{"compound": "ScPtSn", "space_group": "#190", "method": "r2SCAN", "net magnetic moment μ [μB per atom]": 0.00}
{"compound": "Hf2NiN", "space_group": "Cmcm", "method": "r2SCAN", "net magnetic moment μ [μB per atom]": 0.00}
{"compound": "Pd3Se4", "space_group": "#227", "method": "r2SCAN", "net magnetic moment μ [μB per atom]": 0.00}
{"compound": "NiSn", "space_group": "#191", "method": "r2SCAN", "net magnetic moment μ [μB per atom]": 0.00}
{"compound": "CdGa4As4S", "space_group": "#8", "method": "r2SCANh", "net magnetic moment μ [μB per atom]": 0.00}
{"compound": "Ir3Ge7", "space_group": "Im-3m", "method": "PBEsol", "net magnetic moment μ [μB per atom]": 0.00}
{"compound": "Sr6CdHf(BO3)6", "space_group": "#148", "method": "HSE06", "net magnetic moment μ [μB per atom]": 0.00}
{"compound": "Sc4Pd2In5", "space_group": "#10", "method": "r2SCAN", "net magnetic moment μ [μB per atom]": 0.00}